First-principles data

[rev-vdW-DF2] Ti(CH3)2* + H* → Ti(CH3)* + CH4* reaction on the (131) facet of C54-phase TiSi2 (Si/Ti-terminated, a < b < c) (remark: the saddle is only one stage's, and another may be higher; DFT didn't follow the whole path): Ti-C bond length in the transition state (breaking bond) = 2.41 Å, length of the forming C-H bond in the transition state = 1.48 Å, ν_imag of the transition state (magnitude, slab frozen) = 1120 1/cm, net adsorbate charge at the transition state from Bader analysis = 0.17 e, ΔE_ZPE‡ for the forward reaction = -0.02 eV